First-principles data

With r2SCAN+U, we obtain for the (11-1) facet of Ni3Mo2O8(TeO3) (C2/m, No. 12) (top layer O, then O and O, from the bulk band edges) an ionization potential of 7.41 eV.